largely disordered Ba$_3$Cd/a-ZrO$_2$, interfacial oxygen 4.5 nm⁻² | r2SCAN (remark: a learned potential made the glass; this method failed its lab check) | effective work function: 3.587 eV
single-layer MoSi$_2$N$_4$ on a NiAl(110) electrode | r2SCAN+rVV10 with HSE06 band edges (remark: this method failed a lab check: a barrier's change between two contacts, against spectra) | electron barrier: 1.016 eV | hole barrier: 1.361 eV
single-layer WSi$_2$N$_4$ on a PtTe$_2$ electrode | r2SCAN+rVV10 | unrelaxed work of separation: 0.274 J/m² | spacing: 3.542 Å | work function of the contact: 4.419 eV | change of vacuum level on adding the sheet: -0.184 eV
monoclinic LaVO$_4$(001)/trigonal ZrSe$_2$(0001) junction | r2SCAN+rVV10 | work of separation: 0.32 J/m² | shortest distance across: 2.94 Å | interface dipole: 0.14 eV
hexagonal CrSi$_2$(10$\bar{1}$0)/tetragonal CuInTe$_2$(110) junction | r2SCAN+rVV10 | work of separation: 1.76 J/m² | shortest distance across: 2.37 Å | interface dipole: -0.69 eV
hexagonal MoTe$_2$(0001)/trigonal SrZn$_2$P$_2$(0001) heterointerface | r2SCAN+rVV10 with HSE06 band edges | valence offset (film less substrate): -0.45 eV | conduction offset (film less substrate): -0.69 eV
tetragonal CuInSe$_2$(101)/tetragonal AgInS$_2$(101) heterointerface | HSE06 (remark: not checked against measurements) | valence offset (film less substrate): 0.72 eV | conduction offset (film less substrate): 0.00 eV
3C-SiC–a-Si$_{0.6}$Y$_{0.4}$O$_{1.8}$ interface | r2SCAN with hybrid band edges (remark: a learned potential made the glass; this method failed its lab check) | electron barrier: 3.147 eV | hole barrier: 2.241 eV
Ir$_3$Co/a-SiO$_2$ | r2SCAN (remark: a learned potential made the glass) | effective work function: 4.878 eV | work function of the parted electrode: 5.166 eV | unrelaxed work of separation: 0.662 J/m²
junction between Ge and Al$_x$Ga$_{1-x}$As (x = 0.125), coherently strained to (110)-oriented GaAs | HSE06+SOC | hole barrier from the first layer into the second: 0.674 eV | calculated first layer's gap: 0.711 eV | calculated second layer's gap: 1.441 eV
cubic SnTe(100)/tetragonal HfSiO$_4$(110) junction | r2SCAN+rVV10 | work of separation: 0.31 J/m² | shortest distance across: 2.83 Å | interface dipole: 0.08 eV
hexagonal HfB$_2$(11$\bar{2}$0) contact on orthorhombic SrIn$_2$O$_4$(100) | r2SCAN+rVV10 with HSE06 band edges (remark: this method failed a lab check: a barrier's change between two metals on one substrate) | electron barrier: 0.30 eV | hole barrier: 3.19 eV
crystalline IrNb/a-Al$_2$O$_3$, interfacial oxygen 2 nm⁻² | r2SCAN (remark: a learned potential made the glass; this method failed its lab check) | effective work function: 4.554 eV
Mo0.75W0.25Te2 on MoS2 | r2SCAN+rVV10 | binding energy: 17.56 meV/Å² | spacing: 3.636 Å | interface dipole: -0.101 eV
P6/mmm MgB2(10-10) on C2/m CuNbO3(110) | r2SCAN+rVV10 | shortest distance across: 1.35 Å | interface dipole: -1.00 eV
cubic ThTe(100)/cubic MgRh$_2$O$_4$(100) junction | r2SCAN+rVV10 | shortest distance across: 2.12 Å | interface dipole: 0.06 eV
junction between Si$_{1-x}$Ge$_x$ (x = 0.78125) and Si$_{1-x}$Ge$_x$ (x = 0.53125), coherently strained to (001)-oriented Si$_{0.25}$Ge$_{0.75}$ | HSE06+SOC | electron barrier from the first layer into the second: -0.271 eV | hole barrier from the first layer into the second: 0.170 eV | calculated first layer's gap: 0.938 eV | calculated second layer's gap: 0.836 eV
NiSi$_{0.5}$Ge$_{0.5}$(10$\bar{1}$)/Si$_{0.5}$Ge$_{0.5}$(111) contact with Pt_Ni at the interface, 1.88×10¹⁴ per cm² | r2SCAN (remark: an idealized interface; this method failed its lab check) | energy relative to the main interface site (in place of Si, in the interior of Si0.5Ge0.5): 1.74 eV | energy relative to the main interface site (as an interstitial, in the interface): -0.10 eV | energy relative to the main interface site (in place of Ni, in the second atomic layer of NiSi0.5Ge0.5): 0.00 eV | energy relative to the main interface site (in place of Ni, in the interior of NiSi0.5Ge0.5): 0.26 eV
single-layer MoSe$_2$–a-HfO$_2$ interface | r2SCAN (remark: a learned potential made the glass; this method failed its lab check) | insulator density: 8.912 g/cm³ | insulator's optical permittivity: 4.128
tetragonal AgGaS$_2$(110)/tetragonal CdSiAs$_2$(110) heterointerface | r2SCAN+rVV10 (remark: this method missed its lab check) | valence offset (film less substrate): -0.63 eV | conduction offset (film less substrate): -0.17 eV
hexagonal MgB$_2$(10$\bar{1}$1)/cubic Y$_2$O$_3$(110) junction | r2SCAN+rVV10 | shortest distance across: 1.47 Å | interface dipole: 2.05 eV
cubic RbCaF$_3$(110)/cubic SiGe(110) junction | r2SCAN+rVV10 | work of separation: 0.95 J/m² | shortest distance across: 1.69 Å | interface dipole: -1.98 eV
4H-SiC–a-NdO$_{0.91}$N$_{0.39}$ interface | r2SCAN with hybrid band edges (remark: a learned potential made the glass; this method failed a lab check: barrier for electrons; 4f levels left out) | electron barrier: -0.568 eV
junction between YScO$_3$ and Ba$_{0.5}$Sr$_{0.5}$Sn$_{0.25}$Ti$_{0.75}$O$_3$, coherently strained to (001)-oriented Ba$_{0.5}$Sr$_{0.5}$Sn$_{0.25}$Ti$_{0.75}$O$_3$ | a dielectric-dependent hybrid+SOC (remark: this method failed a lab check: barrier for electrons) | electron barrier from the first layer into the second: -2.915 eV
TiSi$_2$(010) [Cmcm]/cubic PbS(110) junction | r2SCAN+rVV10 (remark: this method failed a lab check: work of separation) | work of separation: 1.51 J/m²
Rh(111) in contact with rutile-structured ZnF$_2$(110) | r2SCAN+rVV10 with HSE06 band edges | electron barrier: 1.94 eV
cubic Cr(100)/orthorhombic AuSn$_4$(010) junction | r2SCAN+rVV10 | work of separation: 2.52 J/m² | shortest distance across: 2.83 Å | contact potential: -0.53 eV
Zr$_2$Pd contact on SiGe(001) | r2SCAN with HSE06 band edges (remark: this method failed its lab check) | electron barrier: 0.35 eV | hole barrier: 0.68 eV
Pm-3m ZrIr3(100) on P-4m2 HgCdTe2(001) [zincblende (100)] | r2SCAN+rVV10 (remark: this method failed a lab check: work of separation) | work of separation: 2.82 J/m²
CoSi$_2$ contact on BeTe(110) | r2SCAN | interface energy: 1.68 J/m²
Zn$_3$Ir/a-ZrO$_2$ | r2SCAN (remark: a learned potential made the glass) | work function of the parted electrode: 3.988 eV | unrelaxed work of separation: 1.195 J/m²
cubic NiAl(110)/cubic PbTiO$_3$(100) junction | r2SCAN+rVV10 (remark: this method failed a lab check: work of separation) | work of separation: 1.39 J/m²